Computed values

ScB12 [#225]
functional: r²SCAN
density of states within about 0.4 eV of the Fermi energy: 0.077 states/eV per atom

NbMoC2 [#174]
functional: LDA
remark: doubtful: the average over energy may be far from the value at the Fermi level itself, and can even change the other way
density of states within about 0.4 eV of the Fermi energy: 0.576 states/eV per atom